{"formula": "NaBa4AgAs2Te2", "sg": "Pmmn", "xc": "r²SCAN+rVV10", "shear modulus μ [GPa]": 22, "E [GPa]": 55}
{"formula": "GaThO", "sg": "R-3m", "xc": "GGA-PBEsol", "shear modulus μ [GPa]": 52, "E [GPa]": 135}
{"formula": "Y2SnSb", "sg": "R-3m", "xc": "r²SCAN", "shear modulus μ [GPa]": 21, "E [GPa]": 56}
{"formula": "Nb2Ga2GeSi", "sg": "Pm", "xc": "r²SCAN", "shear modulus μ [GPa]": 107, "E [GPa]": 259}
{"formula": "BaLa2Al2TiO9", "sg": "P3c1", "xc": "r²SCAN", "shear modulus μ [GPa]": 119, "E [GPa]": 295}
{"formula": "Pd4ZnAlI", "sg": "P4/mmm", "xc": "r²SCAN", "shear modulus μ [GPa]": 23, "E [GPa]": 62}
{"formula": "TaRh6In5", "sg": "Cmmm", "xc": "r²SCAN", "shear modulus μ [GPa]": 67, "E [GPa]": 178}
{"formula": "Na2La2Th5", "sg": "P-3m1", "xc": "r²SCAN+rVV10", "shear modulus μ [GPa]": 15, "E [GPa]": 39}
{"formula": "KTi4N5", "sg": "R-3m", "xc": "r²SCAN", "shear modulus μ [GPa]": 125, "E [GPa]": 309}
{"formula": "BaSr3In2O6Cl2", "sg": "Cmm2", "xc": "r²SCAN+rVV10", "shear modulus μ [GPa]": 41, "E [GPa]": 105}
{"formula": "GeOsS", "sg": "Pmn2_1", "xc": "r²SCAN+rVV10", "shear modulus μ [GPa]": 124, "E [GPa]": 302}
{"formula": "HfTa2Hg", "sg": "P4/nmm", "xc": "r²SCAN", "shear modulus μ [GPa]": 31, "E [GPa]": 87}
{"formula": "K2Rh3Te6", "sg": "C2/m", "xc": "r²SCAN+rVV10", "shear modulus μ [GPa]": 13, "E [GPa]": 35}
{"formula": "HgGa2SnP4", "sg": "I-4", "xc": "r²SCAN+rVV10", "shear modulus μ [GPa]": 44, "E [GPa]": 111}
{"formula": "Ac3AuSiSe7", "sg": "P6_3", "xc": "r²SCAN+rVV10", "shear modulus μ [GPa]": 29, "E [GPa]": 74}
{"formula": "BaZn3Al2", "sg": "Pnma", "xc": "DFT-LDA", "shear modulus μ [GPa]": 25, "E [GPa]": 65}
{"formula": "La2WO6", "sg": "P2_12_12_1", "xc": "r²SCAN+U", "shear modulus μ [GPa]": 34, "E [GPa]": 92}
{"formula": "Ta16CuGe4C8Se8", "sg": "R3m", "xc": "r²SCAN", "shear modulus μ [GPa]": 38, "E [GPa]": 101}
{"formula": "AlGe8", "sg": "C2/m", "xc": "r²SCAN", "shear modulus μ [GPa]": 49, "E [GPa]": 118}
{"formula": "Ba2SrZrW2O5N4", "sg": "Cc", "xc": "r²SCAN+rVV10", "shear modulus μ [GPa]": 63, "E [GPa]": 164}
{"formula": "Mo4CdPbB4", "sg": "I-42m", "xc": "r²SCAN", "shear modulus μ [GPa]": 93, "E [GPa]": 234}
{"formula": "Hf2CuGe2PS", "sg": "P4/nmm", "xc": "GGA-PBEsol", "shear modulus μ [GPa]": 90, "E [GPa]": 223}
{"formula": "UHf3C4", "sg": "Cmmm", "xc": "GGA-PBEsol", "shear modulus μ [GPa]": 158, "E [GPa]": 389}
{"formula": "GaAl31Sb38", "sg": "R3", "xc": "r²SCAN+rVV10", "shear modulus μ [GPa]": 28, "E [GPa]": 72}
{"formula": "NbPd2Pt", "sg": "I4/mmm", "xc": "r²SCAN", "shear modulus μ [GPa]": 93, "E [GPa]": 247}
{"formula": "ZrTiFeNiSb2", "sg": "P21/m", "xc": "r²SCAN+rVV10", "shear modulus μ [GPa]": 51, "E [GPa]": 134}
{"formula": "NaLi5Ga8Sb2Te12", "sg": "P1", "xc": "r²SCAN", "shear modulus μ [GPa]": 15, "E [GPa]": 40}
{"formula": "Pd3Hg7", "sg": "Immm", "xc": "r²SCAN", "shear modulus μ [GPa]": 17, "E [GPa]": 47}
{"formula": "PbReO4", "sg": "Cmcm", "xc": "r²SCAN", "shear modulus μ [GPa]": 65, "E [GPa]": 164}
{"formula": "SrBi2O4", "sg": "C2/m", "xc": "r²SCAN+rVV10", "shear modulus μ [GPa]": 21, "E [GPa]": 51}
{"formula": "Ir2Zn2B", "sg": "Immm", "xc": "r²SCAN", "shear modulus μ [GPa]": 74, "E [GPa]": 196}
{"formula": "BaSc2Te4", "sg": "P2/m", "xc": "r²SCAN", "shear modulus μ [GPa]": 20, "E [GPa]": 51}